an extra Ar atom in amorphous TiSi (in one cell, at the most stable site, with nearby atoms Ti 2.58, Ti 2.60, Si 2.81, Si 2.83, Ti 3.15, Ti 3.25 Å away) was studied in r2SCAN (remark: a most stable site has a host atom moved to another place, and a lower one may have been missed; a learned potential made the glass), where its vibration frequency of the softest of the three argon modes in a static host equals 163 cm⁻¹, its middle of the three Ar normal-mode frequencies in a rigid host equals 211 cm⁻¹ and its vibrational frequency ν_max of Ar (highest of 3 modes, fixed host) equals 247 cm⁻¹. an excess argon atom in a-Ta2N (in one cell, at the highest saddle of the easiest endless path, with nearby atoms Ta 2.42, Ta 2.44, Ta 2.51, N 2.58, N 2.59, N 2.61, Ta 2.72, Ta 3.01, Ta 3.01 Å away) was studied in r2SCAN (remark: a learned potential made the glass; no mode is imaginary here, as the unstable one also moves the host), where its vibration frequency of the softest of the three argon modes in a static host equals 177 cm⁻¹, its middle of the three Ar normal-mode frequencies in a rigid host equals 304 cm⁻¹ and its vibrational frequency ν_max of Ar (highest of 3 modes, fixed host) equals 348 cm⁻¹.